According to BEEF-vdW, RuRh3 (space group Pmmm) has an average volume per atom of 14.2 Å³ per atom.
At the HSE06 level, Cd7Se3Te4 (space group R3m) (keeping the Hg7Se3Te4 lattice) shows a computed minimum direct energy gap of 0.993 eV.
According to MACE-MPA-0 (machine-learned potential), ZnAg2SiS2Se2 (space group Fmm2) has a bulk elastic modulus of 52 GPa.
At the PBEsol level, CaHAs (space group Pnma) shows a computed band gap of 0.35 eV.